Computed values

crystal	space group	system	method	remark	result
amorphous InGaZnO4 (cooled at 3 K/ps)	-	In atom (bonded to 5 O; 3.61 Å from the defect) at an O vacancy with one H 3.4 Å away (charge -1; as H on metal; the missing O was bonded to 2 Ga and 2 Zn; the metals nearest to the vacant site are Zn at 1.3 Å, Zn at 1.6 Å, Ga at 2.3 Å, In at 2.8 Å and Ga at 3.2 Å)	LAK on r2SCAN geometries	such values missed their lab check, which had only other elements; a learned potential made the glass; it may ionize in a larger cell; metals trap two of the electrons, and in HSE06 such forms are almost never as stable as charge +1	quadrupole coupling C_Q of ¹¹⁵In 214 MHz
Cu-on-Si substitutional defect at the Σ9 (221)/[1-10] symmetric tilt GB in CoSi2 (fluorite structure)	-	substituting on the most open Si site, one solute atom per 1.27 nm²	DFT (r2SCAN)	not checked against measurements	segregation energy from a substitutional site in bulk CoSi2 (negative if bound) -0.61 eV
amorphous In-Zn oxide (In:Zn = 5:1)	-	O atom (bonded to 3 In; 3.49 Å from the defect) at interstitial H (charge -1; as H on metal; nearest metals In at 1.9 Å, In at 1.9 Å, In at 2.3 Å, In at 3.0 Å and Zn at 3.6 Å)	LAK on r2SCAN geometries	such values missed their lab check; a learned potential made the glass; usually not the lowest form at this charge	quadrupole coupling C_Q of ¹⁷O 4.80 MHz
periodic bulk crystal of MgF2	P42/mnm	etch reaction MgF2(s) + 2 C2H6(g) → Mg(C2H5)2(g) + 2 HF(g)	RPBE//r2SCAN+rVV10	only r2SCAN+rVV10 has a lab check's verdict	overall reaction energy per atom removed 7.42 eV
diamond (C)	-	Ge-S pair (Ge_C–S_C), charge -1, spin 1/2, about Cs symmetry, nucleus: Ge with 3 C at 1.77 to 1.78 Å and 1 S at 1.98 Å, part of the defect, 2.71 Å from the atom with the most spin	hybrid DFT (HSE06)	-	quadrupole coupling eQVzz/h of ⁷³Ge -13.1 MHz; field-gradient asymmetry η 0.56; net spin on the atom (in its Voronoi cell) 0.007 electrons; net s spin on the atom (in its PAW sphere) 0.004 electrons; net p spin on the atom (in its PAW sphere) -0.001 electrons; net d spin on the atom (in its PAW sphere) 0.003 electrons
amorphous In-Ga-Zn oxide (In:Ga:Zn = 3:1:1)	-	O atom (bonded to 2 In and 2 Zn; 3.79 Å from the defect) at an O vacancy holding one H (charge -1; as H on metal; the missing O was bonded to 2 In, 1 Ga and 1 Zn; nearest metals Zn at 2.0 Å, Ga at 2.1 Å, In at 2.3 Å, In at 2.5 Å and In at 3.2 Å)	LAK on r2SCAN geometries	such values missed their lab check; a learned potential made the glass; it may ionize in a larger cell; metals trap two of the electrons, and in HSE06 such forms are almost never as stable as charge +1	quadrupole coupling C_Q of ¹⁷O 3.51 MHz
diamond cubic Si	Fd-3m	Zn on Si's site next to interstitial Na, charge 0, spin 1/2, about Cs symmetry, nucleus: Si with 4 Si at 2.35 to 2.36 Å, 3.75 Å from the atom with the most spin, mean of 2 alike	PBEsol on HSE06 geometries	probably depends on the cell's size	net spin on the atom (in its Voronoi cell) 0.029 electrons
AlP (F-43m) with C replacing 1.56% of the Al atoms (3.8×10²⁰ cm⁻³)	-	periodic array of neutral dopants, at the undoped r2SCAN lattice, no spin-orbit coupling	LAK on r2SCAN geometries	not checked against measurements	magnetic moment per dopant 0.95 μB; magnetic moment on C 0.13 μB; magnetic moment on C's neighbors 0.17 μB
a-Y2O3	-	one triplet O2 molecule, at one cell's lowest site, centred 1.74 Å from the nearest atom of the undisturbed glass, closest contact O to O 2.43 Å, at rest	r2SCAN+rVV10	a learned potential made the glass; bonds of the glass change; the search can miss sites where the gas takes an electron or reacts; the gas is partly an ion, which semilocal DFT favours	harmonic wavenumber of the guest with the glass held still (highest mode) 1320 cm-1; harmonic wavenumber of the guest with the glass held still (2nd highest mode) 300 cm-1; harmonic wavenumber of the guest with the glass held still (3rd highest mode) 250 cm-1; harmonic wavenumber of the guest with the glass held still (4th highest mode) 140 cm-1; harmonic wavenumber of the guest with the glass held still (5th highest mode) 140 cm-1; harmonic wavenumber of the guest with the glass held still (6th highest mode) 100 cm-1
Ti-atom interstitial in amorphous SiCN:H film material with hydrogen concentration of 39 at.%	-	charge +2, mean over cells' lowest sites	DFT (r2SCAN)	this method missed its lab check; the glass is a bond-switching model	distance from Ti to its nearest atom 1.92 Å
reaction Mo(CH2CHCH2)Cp(CO)2* + O* → Mo(cyclo[CCHCHCHCH])(CH2CHCH2)(CO)2* + OH* on Mo(111)	-	-	rev-vdW-DF2	-	magnitude of the transition state's imaginary frequency (rigid slab) 1302 cm-1; zero-point correction to the forward barrier -0.16 eV
a Ge vacancy near the interface of HfO2 on Ge(001)	-	0.5 Å into the Ge from interface 1, the upper (001) face of Ge against HfO2, at a site bonded to 2 Ge + 2 O	hybrid DFT (HSE06)	one site in one model; one charge is only metastable; includes a wider rearrangement of the stack; not converged with the cell's size; this method missed its lab check	transition level above valence band of Ge (-3/-4) 1.03 eV; transition level below conduction band of Ge (-3/-4) -0.36 eV; transition level above valence band of amorphous HfO2 (-3/-4) 2.91 eV; transition level below conduction band of amorphous HfO2 (-3/-4) 2.64 eV
Cp/Ir(100)	-	1.86 nm² cell	rev-vdW-DF2	a forced packing, past saturation	work function (3.8 per nm²) 3.84 eV; mean Bader charge per adsorbate (3.8 per nm²) -0.31 e; work function (4.3 per nm²) 4.02 eV; mean Bader charge per adsorbate (4.3 per nm²) -0.27 e; work function (4.8 per nm²) 3.97 eV; mean Bader charge per adsorbate (4.8 per nm²) -0.26 e
h-BN	P63/mmc	Si on B's site, at the measured lattice, charge 0, spin 1/2, about C3v symmetry, nucleus: B with 3 N at 1.45 Å, 3.28 Å from the atom with the most spin, mean of 3 alike	r2SCAN on HSE06 geometries	-	quadrupole coupling eQVzz/h of ¹¹B 3.75 MHz; net spin on the atom (in its Voronoi cell) 0.011 electrons
amorphous In-Ga-O with In:Ga = 1:5	-	O atom (bonded to 1 In and 2 Ga; 3.52 Å from the defect) at interstitial H (charge -1; as H on metal; nearest metals Ga at 1.5 Å, Ga at 2.6 Å, Ga at 2.7 Å, In at 2.8 Å and Ga at 3.1 Å)	DFT (r2SCAN)	not checked against measurements; a learned potential made the glass; usually not the lowest form at this charge; includes a lasting rearrangement of the glass; without the cell's charged background, about 0.2 eV higher per unit of positive charge; with the core hole its sign may differ	initial-state O 1s binding-energy shift (relative to its element's mean in the defect-free film) -0.46 eV; initial-state O 1s binding-energy shift (relative to the same atom without the defect) 0.19 eV
Ga_As near the Al2O3/cation-terminated In0.5Ga0.5As(001) interface	-	7.9 Å into the In0.5Ga0.5As from interface 2, the lower cation-terminated (001) face of In0.5Ga0.5As against Al2O3, at a site bonded to 2 Ga + 2 In	hybrid DFT (HSE06)	one site in one model; not converged with the cell's size; this method missed its lab check	effective correlation energy U (charge +1) 0.27 eV
monoclinic HfO2	-	vacancy-H pair (v_Hf–H_i), net spin 1 μB at charge -2 and 0 μB at charge -3	DD-r2SCAN + one-dimensional multiphonon theory with HSE06 coupling	one charge is never the lowest (negative U); the carrier changes its orbital on the way; the host also self-traps holes; from an extrapolated curve; near or past the s-wave limit, so it only shows fast capture; depends on where the coupling is taken; such values missed their lab check badly, and real capture can be far faster	direct multiphonon capture cross-section at 300 K (hole capture at charge -3) 9.7e-14 cm²
BAs	F-43m	in shear on (110) along [001], other stresses relaxed	RPBE	the same calculation in r2SCAN missed its lab check	ideal shear strength (first peak of the true stress) 26.3 GPa
4H-SiC	-	Al-H pair (Al_Si–H_i), 4H polytype, charge 0, on the Si site with 4 C at 1.88 to 1.89 Å	DFT (r2SCAN)	-	Bader charge of C (one atom 1.7 Å from the defect's centre) -2.03 e; Bader charge of C (one atom 1.9 Å from the defect's centre) -2.76 e; Bader charge of C (mean over 2 atoms 2.3 Å from the defect's centre) -2.80 e; Bader charge of Si (mean over 2 atoms 2.8 Å from the defect's centre) 2.74 e; Bader charge of Si (mean over 2 atoms 2.9 Å from the defect's centre) 2.75 e; Bader charge of Si (one atom 3.0 Å from the defect's centre) 2.73 e
Ru(0001), with a quarter layer of O in hcp hollows (2×2)	-	band of the bend of CH bonded to two C and Pt (the 2nd highest in wavenumber of 7 such; one mode per cell) at the reacting site after the step Pt(MeCp)Me3 → Pt(MeCp)Me2* + Me*, 1.0 nm² cell	DFT-PBEsol	such values missed their lab check in r2SCAN+rVV10; the product may have lower forms	harmonic wavenumber 1179 cm-1
gas-phase adduct of MoClF3 with HF preceding protonolysis to MoF4 and HCl	-	triplet	ωB97M-V//ωB97X-D3(BJ)	not checked against measurements	enthalpy at 298 K relative to the separated reactants -36.2 kJ/mol
amorphous Ga-Zn oxide (Ga:Zn = 1:1)	-	O atom (bonded to 1 Ga and 2 Zn; 3.39 Å from the defect) at interstitial H (charge -1; as a hydroxyl; nearest metals Zn at 2.6 Å, Ga at 2.6 Å, Zn at 2.7 Å, Zn at 2.8 Å and Ga at 2.9 Å)	HSE06 on r2SCAN geometries	such values missed their lab check; a learned potential made the glass; metals trap two of the electrons	quadrupole coupling C_Q of ¹⁷O 4.24 MHz
rock salt ZnO with Ca on 41.7% of the cation sites	-	stress-free, one quasi-random Zn28Ca20O48 cell	r2SCAN+rVV10	-	volume per cation site 22.76 Å³
reactant complex of the gas-phase protolysis Hf(N(CH3)2)3Cp + HCOOH → Hf(N(CH3)2)3(HCOO) + CpH	-	singlet	PW6B95-D3(BJ)//ωB97X-D3(BJ)	not checked against measurements	enthalpy at 298 K relative to the separated reactants -50.4 kJ/mol